{"compound": "layered hexagonal (held flat) AlN with B on 16.7% of the cation sites", "system": "clamped to the wurtzite phase's (0001) plane at +3% biaxial strain, one quasi-random Al40B8N48 cell", "method": "r2SCAN+rVV10", "mean net Bader charge of Al [e]": 2.52, "mean net Bader charge of B [e]": 2.26, "mean net Bader charge of N [e]": -2.47}
{"compound": "[WO(O2)2(OH)2]²⁻ dianion in the aqueous phase", "system": "distorted pentagonal bipyramidal, singlet, ligand bound by 4 O; ligand, in any protonation state: peroxide", "method": "ωB97M-V/SMD//B3LYP-D4 with no outer waters", "energy of the highest occupied molecular orbital [eV]": -9.107, "LUMO level (possibly a diffuse orbital) [eV]": 1.043, "solvation energy from a continuum solvent model [kJ/mol]": -883.2, "molecular dipole moment referenced to the center of mass [D]": 2.43}
{"compound": "amorphous InGaZnO4 (cooled at 270 K/ps)", "system": "Zn atom (bonded to 5 O; 3.68 Å from the defect) at interstitial H (charge +1; as a hydroxyl; nearest metals Zn at 2.5 Å, Zn at 2.5 Å, In at 2.7 Å, Ga at 3.0 Å and Ga at 3.0 Å)", "method": "r2SCAN meta-GGA", "remark": "not checked against measurements; a learned potential made the glass; without the cell's charged background, about 0.2 eV higher per unit of positive charge; with the core hole its sign may differ", "Zn 1s binding energy shift without final-state effects, relative to the Zn average in the defect-free film [eV]": 0.13, "initial-state chemical shift of the Zn 1s XPS binding energy from the same atom's defect-free value [eV]": 0.08}
{"compound": "a free-standing (001) film of 6 cation layers cut from non-polar orthorhombic (Pbcn) Hf0.5Zr0.5O2", "system": "indexed on a 5.0 × 5.7 × 5.2 Å cell, Hf and Zr in alternate planes, with 1 H2O taken up on each face per 28 Å² cell", "method": "one-shot HSE06 on r2SCAN+rVV10 orbitals and geometries", "remark": "not checked against measurements", "formation energy relative to monoclinic P21/c bulk and gas-phase H2O at 0 K [meV per cation]": 276.7, "energy of the parent bulk crystal relative to the bulk monoclinic (P21/c) phase [meV per cation]": 82.6}
{"compound": "corundum (alumina)", "system": "substitutional P impurity at the Al site (PAl), net magnetization 1 μB (q = -1), 0 μB (q = -2)", "method": "DD-r2SCAN", "remark": "such values missed their lab check", "classical (Franck-Condon) emission energy for radiative electron capture at charge -1 [eV]": 1.00, "vertical photoionisation energy for electron release from charge state -2 [eV]": 4.94, "vertical PL energy, valence band hole captured by the defect at q = -2 [eV]": 5.21, "vertical optical ionization energy, hole to the valence band, initial charge state -1 [eV]": 9.15}
{"compound": "tetragonal-phase HfO2 with space group P42/nmc", "system": "coherent with the (001) plane of the polar phase at -2% biaxial strain, in its own most stable orientation", "method": "r2SCAN meta-GGA", "remark": "not checked against measurements", "pseudocubic short-axis length [angstrom]": 4.929, "intermediate pseudocubic lattice constant [angstrom]": 5.142, "maximum pseudocubic lattice parameter [angstrom]": 5.221}
{"compound": "reaction Cu(C2H5)* → Cu* + C2H5* on Al-terminated θ-CuAl2(001)", "method": "optB88-vdW//rev-vdW-DF2", "remark": "the same calculation in rev-vdW-DF2 missed its lab check", "activation energy from the adsorbed reactant [eV]": 0.29}
{"compound": "a-SiCN:H (39 at.% H, Si36N22C28H54)", "system": "reaction Si-CH3 + H2O → Si-OH + CH4 of one molecule with one Si-CH3 bond, lowest value found among bonds of this type", "method": "PBE0-D3(BJ) on r2SCAN+rVV10 geometries", "remark": "barely checked against measurements; the glass is a bond-switching model; probably about 0.2 eV too low, to judge by coupled cluster on molecules", "energy of the activated complex relative to the free gas and the bare glass [eV]": 1.47}
{"compound": "the aqueous reaction H2O2 + Si(SiH3)4 → H2O + Si(SiH3)3(OSiH3)", "system": "undissociated molecules at 1 mol/L in pure water, no explicit solvent", "method": "ωB97M-V/C-PCM//B3LYP-D4", "remark": "checked against only a few measurements", "reaction free energy at 25 °C [kJ/mol]": -466.9}
{"compound": "SiCl2CH2CHCH2(a) → SiClCH2CHCH2(a) + Cl(a) on NiSi(111)-Ni/Si", "method": "rev-vdW-DF2", "remark": "this method missed its lab check", "activation energy from the adsorbed reactant [eV]": 0.16}
{"compound": "CuCl(110) slab", "system": "ligand transfer Cl* + Hacac → acac* + HCl, which hands acac to a top Cu atom (originally bonded to 3 Cl), lateral cell area of 1.60 nm²", "method": "RPBE//r2SCAN+rVV10", "remark": "r2SCAN+rVV10 missed its lab check on barriers; a lower path may exist; the whole slab distorted, so it may not be the real surface", "activation energy E_a, referenced to the adsorbed state [eV]": 1.27, "ΔE_TS (relative to the separated reactants) [eV]": 1.61, "activation energy of the reverse reaction, measured from the adsorbed products [eV]": -0.02}
{"compound": "the hcp Ru(0001) / 3.5 C atoms per nm² / hcp Ru(0001) junction", "system": "listed from the bottom up, close-packed rows parallel", "method": "RPBE", "remark": "the same calculation in r2SCAN missed its lab check; an idealized interface", "W_sep at the weakest cut [J m-2]": 4.19}
{"compound": "orthorhombic La3Pd4Zn4", "space_group": "Immm", "system": "relaxed using the r2SCAN functional, a the shortest axis and c the longest", "method": "r2SCAN meta-GGA", "Fermi velocity averaged over the Fermi surface [×10⁵ m/s]": 4.91}
{"compound": "vacant oxygen site near the boundary between amorphous Al2O3 and the (-201) face of β-phase Ga2O3", "system": "3.3 Å into the β-Ga2O3 from interface 1, total charge +1, reaction: H in the O vacancy → the vacancy + H on a nearby anion", "method": "r2SCAN + transition-state theory with a kT/h prefactor", "remark": "one path at one site in one model; not checked against measurements", "log10(k_forward [s⁻¹]), ZPE included, at 125 °C": -17.3, "log10(k_forward [s⁻¹]), ZPE included, at 400 °C": -4.7}
{"compound": "gas-phase reaction Mg(Me-amd)2 + H2O → Mg(OH)(Me-amd) + HMe-amd", "system": "Me-amd: N,N'-dimethylacetamidinato", "method": "transition-state theory on r2SCAN-D4//PBE0-D3(BJ)", "remark": "not checked against measurements; the saddle lies below the separated products; the reactants first form a complex; the barrier from the reactants' complex may be much higher", "log10 of the reaction frequency per molecule (s⁻¹) in 100 Pa of co-reactant at 200 °C": 3.7, "log10 of the reaction frequency per molecule (s⁻¹) in 100 Pa of co-reactant at 300 °C": 4.7, "log10 of the reaction frequency per molecule (s⁻¹) in 100 Pa of co-reactant at 400 °C": 5.4}
{"compound": "2×1-reconstructed Si(001), otherwise H-terminated", "system": "reaction SiH4(g) → SiH3* + H* (dissociative adsorption) at the two atoms of one dimer (bare Si and bare Si), 2.36 nm² slab cell", "method": "transition-state theory on HSE06-D3(BJ)//r2SCAN+rVV10 with a CCSD(T) cluster correction", "remark": "r2SCAN+rVV10 missed its lab check on barriers", "log10 of the rate in s⁻¹ per unoccupied site for gas-phase reactant at 1 Torr crossing the barrier at 400 °C": 1.7, "log10 of the rate in s⁻¹ per unoccupied site for gas-phase reactant at 1 Torr crossing the barrier at 600 °C": 2.0, "log10 of the rate in s⁻¹ per unoccupied site for gas-phase reactant at 1 Torr crossing the barrier at 800 °C": 2.3, "log10 of the rate in s⁻¹ per unoccupied site for gas-phase reactant at 1 Torr crossing the barrier at 1000 °C": 2.5, "log10 of the rate constant in s⁻¹ from the adsorbed state at 400 °C": 9.6}
{"compound": "alpha-quartz silica", "system": "substitutional S impurity at the O site (SO), charge +1, spin 1/2, about C1 symmetry, nucleus: O with 2 Si at 1.62 Å, 3.11 Å from the atom with the most spin", "method": "HSE06 hybrid DFT", "l = 1 component of the spin population in the atom's PAW sphere [electrons]": 0.016}
{"compound": "bare Ir(111)", "system": "C atom (in C4H10NSi; bonded to 3 H and C; one of 2 alike) of reacted SiH3(NEt2) (split into C4H10NSi (on Ir) and 3 × H (on Ir)), coverage 0.98 per nm²", "method": "RPBE ΔSCF on r2SCAN+rVV10 geometries", "remark": "its lab check passed, but had no case like this; other products may be lower; the hole is probably overscreened in this small cell; a charge-transfer final state, so the main line may lie higher", "C 1s core-electron binding energy (CEBE) from E_F on a scale anchored to one measured line [eV]": 284.70}
{"compound": "bare tetragonal W2N(001), of the β-Mo2N type", "system": "lateral cell area: 1.46 nm²", "method": "r2SCAN+rVV10", "remark": "the slab has a lower form", "Φ [eV]": 3.89}
{"compound": "4H-SiC", "space_group": "P63mc", "system": "interstitial H, 4H polytype, charge -1, atom: C with 4 Si at 1.86 to 1.90 Å, 2.2 Å from the defect", "method": "HSE06 ΔSCF on r2SCAN geometries", "remark": "such values missed their lab check", "C 1s BE shift referenced to the same crystallographic site in the pristine host [eV]": -0.61, "C 1s core-level binding energy shift relative to the average over C sites in the perfect crystal [eV]": -0.59}
{"compound": "P21/c HfO2 with 6.25% of the cations replaced by Al, charge-balanced by O vacancies at 1.56% site concentration", "system": "on a (111) polar-phase template at -2% epitaxial strain, in its own energetically favored orientation, one Hf30Al2O63 quasirandom configuration", "method": "DFT (PBEsol)", "remark": "not checked against measurements; the polar phase is strongly distorted; the monoclinic phase is strongly distorted", "relative energy with respect to the ferroelectric Pca2_1 film [meV per formula unit]": -4.5}
{"compound": "amorphous In-Ga-Zn oxide (In:Ga:Zn = 2:1:1)", "system": "O atom (bonded to 3 In and 1 Zn; 3.20 Å from the defect) at interstitial H (charge +1; as a hydroxyl; nearest metals Ga at 2.3 Å, Zn at 2.5 Å, In at 2.7 Å, Ga at 2.7 Å and Zn at 2.8 Å)", "method": "LAK on r2SCAN geometries", "remark": "such values missed their lab check; a learned potential made the glass", "C_Q(¹⁷O) [MHz]": 2.15}
{"compound": "AlCl2(NH2) → AlCl2 + NH2 (gas phase)", "method": "r2SCAN-D4//ωB97X-D3(BJ)", "remark": "not checked against measurements", "bond strength (BDE, 0 K) [eV]": 4.32}
{"compound": "bixbyite yttrium oxide", "system": "substitutional Bi impurity at the Y site (BiY), lattice site of multiplicity 8 and Wyckoff letter a, bonded to 6 O, bond lengths averaging 2.28 Å", "method": "r2SCAN with HSE06 band edges", "remark": "such peaks were too low in GaN", "free-to-bound emission peak (radiative electron capture, initial q = +2) [eV]": 2.67}
{"compound": "layered hexagonal polymorph of Al0.67Sc0.33N (kept unbuckled) containing 4.17% magnesium in its cation sublattice and 4.17% oxygen in its anion sublattice", "system": "zero pressure, one Al30Sc16Mg2N46O2 SQS", "method": "r2SCAN+rVV10", "remark": "not checked against measurements", "lattice constant a [angstrom]": 3.432, "lattice constant c [angstrom]": 4.302}
{"compound": "gas-phase abstraction SiH(N(CH3)2)3 + OH → Si(N(CH3)2)3 + H2O", "method": "PBE0-D3(BJ)//ωB97X-D3(BJ)", "ΔH_rxn at 298 K [kJ/mol]": -103.4}
{"compound": "orthorhombic Ag2BiO3", "space_group": "Pnna", "system": "relaxed using the r2SCAN functional, a the shortest axis and c the longest", "method": "HSE06 hybrid DFT", "remark": "its Fermi surface is small, so slight doping could change this greatly", "areal ballistic conductance for transport normal to the (111) plane [×10¹⁵ S/m²]": 0.0343}
{"compound": "tetragonal diplatinum silicide(110) slab", "space_group": "I4/mmm", "system": "outer planes as cut: Si/Pt2/Si/Pt2 at depths of 0.0/1.4/2.8/4.2 Å, axes: 4.0 × 4.0 × 6.0 Å", "method": "r2SCAN+rVV10//rev-vdW-DF2", "remark": "not checked against measurements", "electron work function [eV]": 4.55, "experiment": "Pt2Si (I4/mmm): work function = 5.6 eV"}
{"compound": "a-Al2O3/a-InGaZn4O7 stack", "system": "at interface 1", "method": "HSE06 hybrid DFT", "remark": "one small model of the interface; this method missed its lab check", "valence band offset, VBM of amorphous InGaZn4O7 minus VBM of amorphous Al2O3 [eV]": -0.15, "height of the amorphous Al2O3 conduction band edge above that of amorphous InGaZn4O7 [eV]": 3.11}
{"compound": "CH2CHC adsorbed on Co/Si-terminated CoSi(100) precovered with 9.4 SiCl per nm²", "system": "1.17 nm² cell", "method": "optB88-vdW//rev-vdW-DF2", "remark": "the same calculation in rev-vdW-DF2 missed its lab check on clean surfaces; the layer rearranges into a higher form than its reference, and a lower one may exist", "formation energy relative to CH4(g) and H2(g) [eV]": 5.97, "adsorption energy relative to that on the clean surface (positive = destabilized) [eV]": 2.75}
{"compound": "fragmentation [TeCl]⁺ → [Te]⁺ + Cl (gas phase)", "method": "ωB97M-V//ωB97X-D3(BJ)", "remark": "not checked against measurements", "0 K dissociation energy [eV]": 2.76}
{"compound": "gaseous SiH2(thf)", "system": "name: dihydrido(tetrahydrofuran)silicon", "method": "B2GP-PLYP-D3(BJ)//ωB97X-D3(BJ)", "remark": "not checked against measurements", "vertical ionization energy [eV]": 7.25, "ionization energy (adiabatic) [eV]": 6.42, "adiabatic electron affinity for forming the anion as weakly bound fragments [eV]": 0.34, "negative-ion vertical detachment energy (ion made up of loosely held fragments) [eV]": 1.28}